Simulation summary

1. a free-standing (101) film of 6 cation layers cut from rutile (P42/mnm) GeO2, in-plane lattice relaxed, with areas as cut, bare: r²SCAN+rVV10 (remark: not checked against measurements) mean cation Bader charge in cation layer 1 (counted from the surface, mean of both faces) 2.46 e, mean cation Bader charge in cation layer 2 (counted from the surface, mean of both faces) 2.60 e, mean cation Bader charge in cation layer 3 (counted from the surface, mean of both faces) 2.60 e
2. bare Pt(111), O atom (in CO; bonded to C; one of 2 alike) of the adsorbed product of the step Co(C5H5)(CO)* → Co(C5H5)* + CO* (earlier: CoCp(CO)2 dissociates at its bond to CO), coverage 0.94 per nm²: PBEsol ΔSCF on r²SCAN+rVV10 geometries (remark: not checked against measurements; the program warned about the relaxation's electronic state; the product may have lower forms) core-level O 1s binding-energy shift (relative to O bonded to C in gaseous CoCp(CO)2, after adding the adsorbate-free surface's work function) -2.74 eV
3. reaction Ni(dmap)* → Ni* + dmap* on Ni/Si-terminated NiSi(111) precovered with 10.4 O per nm², 1.16 nm² cell, dmap: 1-dimethylamino-2-propoxide: optB88-vdW//rev-vdW-DF2 (remark: the same calculation in rev-vdW-DF2 missed its lab check on clean surfaces' barriers; the surface itself rearranges; the layer rearranges into a lower form than its reference; an adsorbed atom has sunk below the surface; the layer has a lower arrangement that the search missed; the search may have missed a lower arrangement of the layer; may include a further rebuilding of the surface; only an estimate, as no saddle converged) reverse activation barrier from the separately adsorbed products 1.17 eV
4. PtSe<sub>2</sub>/Al<sub>2</sub>Se<sub>3</sub> heterobilayer with polar α-In<sub>2</sub>Se<sub>3</sub>-type Al<sub>2</sub>Se<sub>3</sub>, cells: 1×1 on 1×1, strained to fit: polar layer, polar-layer dipole: away from PtSe<sub>2</sub>, contact side: sixfold (CN = 6): HSE06 on r²SCAN+rVV10 geometries (remark: not checked against measurements) valence band offset (PtSe2's edge minus the polar layer's) 1.020 eV, valence band edge of PtSe2 relative to the vacuum below the polar layer -3.957 eV, conduction band offset (PtSe2's edge minus the polar layer's) 0.692 eV, conduction band edge of PtSe2 relative to the vacuum below the polar layer -2.003 eV
5. aqueous acid attack by H<sub>3</sub>O⁺ on cluster-modeled GaSb (Ga(OH)<sub>2</sub>(H<sub>2</sub>O)-SbH<sub>2</sub>) with hydrolytic Ga-Sb bond rupture, reactants plus 3 explicit H2O, etchant conc. 1 M, hydrolysis route: PBE0-D3(BJ)/SMD//B3LYP-D4 (remark: this method missed its lab check; includes the metal's uptake of water; the metal may hold too few waters) Gibbs energy of the product complex relative to the separated reactants (25 °C) 20.8 kJ/mol
6. Ru_Ti at the coincidence-site interface between C54 TiSi<sub>2</sub>(001) and WC-structure TaN(0001) terminated by Ta, energetically preferred site, 1.38 nm² of interface per solute atom, supercell of 7:19 surface unit cells, rotated 4.2°, strain on TaN -1.2% and -1.8%, cell setting with a shortest and c longest: r2SCAN (remark: an idealized interface, with no sites tried inside the TaN; the host has moments that may be an artifact) shortest Ru-Si distance from the solute 2.38 Å, shortest Ru-Ta distance from the solute 2.94 Å, shortest Ru-Ti distance from the solute 3.07 Å, Bader charge of the Ru solute -1.12 e, Voronoi volume of the Ru solute 14.1 Å³
7. CuAu-I ordered InGaAs2 (space group P-4m2), Cu on Ga's site, net spin 1 μB at charge -1 and 0 μB at charge -2: DD-r²SCAN (remark: from an extrapolated curve; such barriers missed their lab check, and real ones can be far lower) classical capture barrier from the configuration-coordinate curves (hole capture at charge -2) 0.63 eV
8. Sb/Al(100) (single adatom): transition-state theory on RPBE with r²SCAN+rVV10's prefactor (remark: the same calculation in r2SCAN+rVV10 missed its lab check on barriers) rate per path of hopping in the easiest direction (25 °C) 26 s⁻¹, rate per path of hopping in the easiest direction (100 °C) 3900 s⁻¹, rate per path of hopping in the easiest direction (250 °C) 1.2e+06 s⁻¹, rate per path of hopping in the easiest direction (400 °C) 2.9e+07 s⁻¹
9. hexagonal La<sub>2</sub>O<sub>3</sub>(0001) hydroxylated to 10.0 OH groups/nm², O atom (bonded to H and C, and to La of the surface; donating an H bond to O) of intact adsorbed hexafluoroacetylacetone (enol), adsorbed at a surface density of 0.83 × 10¹⁴ per cm²: HSE06 ΔSCF on r²SCAN+rVV10 geometries (remark: not checked against measurements; one of several forms of this termination; the surface is metastable, as it has a lower form; a bond of the surface opens; a little less sure, as it converged slowly) core-level O 1s binding-energy shift (relative to O bonded to H and C in gaseous Hhfac) -4.17 eV
10. ordered Hf<sub>0.5</sub>Zr<sub>0.5</sub>O<sub>2</sub> (space group Pc), C<sub>O</sub>-La<sub>Zr</sub>, polar orthorhombic phase, Hf and Zr in alternate (001) planes, charge 0, spin 1/2, on the O site with 1 Hf and 2 Zr at a mean 2.11 Å, about C1 symmetry, nucleus: La with 7 O at 2.33 to 2.97 Å and 1 C at 2.53 Å, part of the defect, 2.53 Å from the atom with the most spin: DD-PBE0 on HSE06 geometries net spin on the atom (in its Voronoi cell) 0.022 electrons
11. gas-phase oxidative addition NbHCp2 + NH3 → NbH2(NH2)Cp2: transition-state theory with Eckart tunneling on PW6B95-D3(BJ)//ωB97X-D3(BJ) (remark: the same calculation in ωB97M-V missed its lab check on rates; needs a change of spin, so may be far slower; another path, which needs no crossing of spins, may set the rate; may be far slower at low pressure) log10 of the rate constant in cm³ molecule⁻¹ s⁻¹ (100 °C, singlet path, high-pressure limit) -20.5, log10 of the rate constant in cm³ molecule⁻¹ s⁻¹ (200 °C, singlet path, high-pressure limit) -19.2, log10 of the rate constant in cm³ molecule⁻¹ s⁻¹ (300 °C, singlet path, high-pressure limit) -18.3, log10 of the rate constant in cm³ molecule⁻¹ s⁻¹ (400 °C, singlet path, high-pressure limit) -17.6
12. Mo(C<sub>6</sub>H<sub>6</sub>)<sub>2</sub>* → Mo(cyclo[CCHCHCHCHCH])(C<sub>6</sub>H<sub>6</sub>)* + H* on Mo(321) with 10.8 NH per nm² already adsorbed, slab area 1.67 × 10⁻¹⁴ cm² per cell: optB88-vdW//rev-vdW-DF2 (remark: the same calculation in rev-vdW-DF2 missed its lab check on clean surfaces' barriers) energy of the transition state relative to the gas-phase reactant -0.06 eV